DFT results

DFT-r2SCAN predicts that ScIn(PO4)2 (space group I-4m2) has a c_V(298 K) of 0.559 J/g·K.

DFT-r2SCAN gives Ca₃Sc₂(SeO₃)₆ (space group R-3c, No. 167) a c_V(298 K) of 0.568 J/g·K.